First-principles data

Compound, Symmetry, measured, Functional, Result
Nb2PbO6, "Pbcn, #60", -, HSE, "electronic permittivity 4.91; lowest optical vibration at Γ 40 cm⁻¹; highest vibration at Γ, with the longitudinal shift 901 cm⁻¹"
cubic pyrochlore Ta2Pb2O7, -, -, r2SCANh, "electronic permittivity 5.78; lowest optical vibration at Γ -129 cm⁻¹; highest vibration at Γ, with the longitudinal shift 860 cm⁻¹"
Ba12Hf6Zr5TiO36, P4/mmm, -, r²SCAN, "electronic permittivity 4.51; lowest optical vibration -77 cm⁻¹; highest vibration at Γ, with the longitudinal shift 810 cm⁻¹"
WVBa2O6, "Fm-3m, #225", -, "HSE06, on the structure from r2SCAN+U", electronic permittivity 6.51
Zn2Ti3O8, C2/m, -, r2SCANh, "electronic permittivity 4.77; lowest optical vibration at Γ 73 cm⁻¹; highest vibration at Γ, with the longitudinal shift 774 cm⁻¹"
Ti3Mn5GeO18, "Cm, #8", -, PBEsol+U, "electronic permittivity 7.72; lowest optical vibration at Γ 127 cm⁻¹; highest vibration at Γ, with the longitudinal shift 794 cm⁻¹; static birefringence 1.15; lowest polar vibration 127 cm⁻¹"
SiO2, "C2, #5", "SiO2 (α-quartz, P3121): electronic permittivity = 2.4", r²SCAN, "electronic permittivity 2.15; lowest optical vibration at Γ 52 cm⁻¹; highest vibration at Γ, with the longitudinal shift 1280 cm⁻¹; mean frequency of the polar vibrations 547 cm⁻¹"
TiNa2F6, "R3, #146", -, r²SCAN, "electronic permittivity 2.00; lowest optical vibration at Γ 92 cm⁻¹; highest vibration at Γ, with the longitudinal shift 682 cm⁻¹; mean frequency of the polar vibrations 193 cm⁻¹"
MnSi3P5, P1, -, r²SCAN, "electronic permittivity 16.81; lowest optical vibration 212 cm⁻¹; highest vibration at Γ, with the longitudinal shift 527 cm⁻¹; largest principal refractive index 4.32; mean Born charge of Mn -7.46 e"
Zr3SeS5, Pnma, -, r²SCAN, electronic permittivity 8.83
Sc2Si2O7, P21/c, -, r²SCAN, "electronic permittivity 3.37; lowest optical vibration at Γ 97 cm⁻¹; highest vibration at Γ, with the longitudinal shift 1237 cm⁻¹"
rocksalt GeTe, -, GeTe (R3m): electronic permittivity = 36 (295 K), HSEsol, "electronic permittivity 74.77; lowest optical vibration at Γ -118 cm⁻¹; highest vibration at Γ, with the longitudinal shift 124 cm⁻¹"
AlIn2CuO5, "P-6m2, #187", -, r²SCAN, "electronic permittivity 4.28; lowest optical vibration at Γ 73 cm⁻¹; highest vibration at Γ, with the longitudinal shift 784 cm⁻¹; mean frequency of the polar vibrations 374 cm⁻¹"
Zr4Tm10O23, "Amm2, #38", -, r2SCAN0, "electronic permittivity 3.28; lowest optical vibration at Γ 36 cm⁻¹; highest vibration at Γ, with the longitudinal shift 796 cm⁻¹"
hafnon (HfSiO4), -, HfSiO4 (phase not stated): electronic permittivity = 3.8, r²SCAN, "electronic permittivity 3.71; lowest optical vibration at Γ 144 cm⁻¹; highest vibration at Γ, with the longitudinal shift 1110 cm⁻¹"
NbTiBaKO6, "Pm, #6", -, r²SCAN, "electronic permittivity 5.12; lowest optical vibration at Γ 113 cm⁻¹; highest vibration at Γ, with the longitudinal shift 851 cm⁻¹; mean frequency of the polar vibrations 210 cm⁻¹"
Cs2MgCdAu2Te4, C222, -, r2SCANh, "electronic permittivity 5.16; lowest optical vibration at Γ 21 cm⁻¹; highest vibration at Γ, with the longitudinal shift 261 cm⁻¹"
Nb6HfBaK3Rb3O21, "P1, #1", -, r²SCAN, "electronic permittivity 4.84; highest vibration at Γ, with the longitudinal shift 855 cm⁻¹; mean frequency of the polar vibrations 187 cm⁻¹"
Ca2V2O7, Ima2, -, r²SCAN, "electronic permittivity 5.31; lowest optical vibration at Γ 55 cm⁻¹; highest vibration at Γ, with the longitudinal shift 916 cm⁻¹; mean frequency of the polar vibrations 86 cm⁻¹"
TiBa3O5, "Amm2, #38", -, r²SCAN, "electronic permittivity 4.46; lowest optical vibration at Γ 60 cm⁻¹; highest vibration at Γ, with the longitudinal shift 598 cm⁻¹; mean frequency of the polar vibrations 105 cm⁻¹"
GeSbSe2F, "C2/m, #12", -, HSE06+D3, "electronic permittivity 10.20; lowest optical vibration at Γ -130 cm⁻¹; highest vibration at Γ, with the longitudinal shift 372 cm⁻¹; birefringence within the layers 0.677"
ScHgCsSe3, "P21/m, #11", -, HSEsol, "electronic permittivity 5.92; lowest optical vibration at Γ 30 cm⁻¹; highest vibration at Γ, with the longitudinal shift 279 cm⁻¹"
TiFe2O5, "P-1, #2", -, "HSE06, on the structure from r2SCAN+U", electronic permittivity 5.86
Ti2PbBaO6, "Amm2, #38", -, r2SCANh, "electronic permittivity 5.50; lowest optical vibration at Γ 35 cm⁻¹; highest vibration at Γ, with the longitudinal shift 742 cm⁻¹"
ReErO5, "C2221, #20", -, PBE0, "electronic permittivity 3.10; lowest optical vibration at Γ 27 cm⁻¹; highest vibration at Γ, with the longitudinal shift 1059 cm⁻¹"
IrSc2Ba3O9, "Immm, #71", -, "PBEsol+U, on the structure from r2SCAN", electronic permittivity 8.21
La2NiO4, P42/ncm, -, "HSE06, on the structure from r2SCAN+U", electronic permittivity 4.60
W7O26P2, "P321, #150", -, r2SCAN+U, "electronic permittivity 4.17; lowest optical vibration 39 cm⁻¹; highest vibration at Γ, with the longitudinal shift 1359 cm⁻¹; largest principal refractive index 2.08; largest principal Born charge of W 11.73 e"
CaNb2O6, Pnma, -, r²SCAN, "electronic permittivity 5.00; lowest optical vibration at Γ -38 cm⁻¹; highest vibration at Γ, with the longitudinal shift 874 cm⁻¹"
MgCl2, "Fd-3m, #227", -, PBE0, "electronic permittivity 2.65; lowest optical vibration at Γ 94 cm⁻¹; highest vibration at Γ, with the longitudinal shift 383 cm⁻¹"
Al5Mg3ScC6, "Cm, #8", -, r2SCANh, "electronic permittivity 8.14; lowest optical vibration at Γ 146 cm⁻¹; highest vibration at Γ, with the longitudinal shift 819 cm⁻¹"
NbTaZnO6, "Pbcn, #60", -, HSE, "electronic permittivity 4.85; lowest optical vibration at Γ 13 cm⁻¹; highest vibration at Γ, with the longitudinal shift 911 cm⁻¹"